{"compound": "alpha-Al2O3", "space_group": "R-3c", "system": "Y on Al's site next to Y on Al's site, charge +2, spin 1, about C1 symmetry, nucleus: O with 4 Al at 1.88 to 2.02 Å, 2.46 Å from the atom with the most spin", "method": "PBEsol on HSE06 geometries", "isotropic hyperfine interaction with the oxygen-17 nucleus [MHz]": -4.35, "¹⁷O dipolar hyperfine coupling T (A∥ = a_iso + 2T) [MHz]": -10.8, "oxygen-17 quadrupole coupling constant (QCC) [MHz]": -0.88, "integrated spin magnetization in the atom's Voronoi volume [electrons]": 0.135}